Formula, Symmetry, Case, Functional, Remark, Result
wurtzite gallium mononitride, P63mc, Li_Ga defect, HSE06 hybrid DFT, -, emission FWHM at 300 K for electron capture in charge state -1 0.50 eV
ZrOS, P213, N on O's site, r2SCAN with HSE06 band edges, -, emission FWHM at 300 K for electron capture in charge state 0 0.44 eV
wurtzite BeO, P63mc, Be vacancy, HSE06 hybrid DFT, -, emission FWHM at 300 K for electron capture in charge state -1 0.88 eV
Ga2TeSe2, I41md, V_Se defect, r2SCAN+rVV10 with HSE06 band edges, -, emission linewidth at 300 K for hole capture by the -1 charge state 0.44 eV
yavapaiite-type BaGeP2O8, C2/m, "C_O defect, site 8j at 0.02 0.25 0.32", r2SCAN with HSE06 band edges, further charges may be stable, emission linewidth at 300 K for hole capture by the -1 charge state 0.77 eV
rhombohedral boron monosulfide, -, P_S defect, r2SCAN+rVV10 with HSE06 band edges, -, emission FWHM at 300 K for electron capture in charge state 0 0.31 eV
Gd2S3-type Y2O3, Pnma, "Mn on Y's site, site 4c at 0.26 0.25 0.95", r2SCAN with HSE06 band edges, further charges may be stable, emission linewidth at 300 K for hole capture by the -1 charge state 0.64 eV
CaAl2O4 (calcium monoaluminate), P21/m, "V_O defect, site 2e at 0.64 0.25 0.07", r2SCAN with HSE06 band edges, further charges may be stable, emission linewidth at 300 K for hole capture by the +1 charge state 0.85 eV
paraguanajuatite (dibismuth triselenide), -, Sn_Bi defect, r2SCAN+rVV10 with HSE06 band edges, further charges may be stable, emission linewidth at 300 K for hole capture by the -1 charge state 0.26 eV
mullite-type Al4Bi2O9, -, "Cl_O defect, site 2d at 0 0.5 0.5", r2SCAN with HSE06 band edges, further charges may be stable, emission linewidth at 300 K for hole capture by the 0 charge state 0.59 eV
Sr6Y2Al4O15, C2, Mg on Y's site, r2SCAN with HSE06 band edges, -, emission FWHM at 300 K for electron capture in charge state 0 0.70 eV
MgNa4TeO6, C2, Li_Mg defect, r2SCAN with HSE06 band edges, further charges may be stable, emission FWHM at 300 K for electron capture in charge state 0 0.73 eV
Sr2Sc2(B2O5)(BO3)2, P-1, interstitial O, r2SCAN with HSE06 band edges, further charges may be stable, emission FWHM at 300 K for electron capture in charge state -1 0.95 eV
TeO2, C2/c, Sn on Te's site, r2SCAN+rVV10 with HSE06 band edges, further charges may be stable, emission FWHM at 300 K for electron capture in charge state 0 0.67 eV
forsterite (dimagnesium silicate), -, "F_O defect, site 8d at 0.16 0.53 0.28", r2SCAN with HSE06 band edges, -, emission linewidth at 300 K for hole capture by the -1 charge state 0.90 eV
PtZnF6, R-3, Pt_Zn defect, r2SCAN with HSE06 band edges, further charges may be stable, emission FWHM at 300 K for electron capture in charge state +1 0.49 eV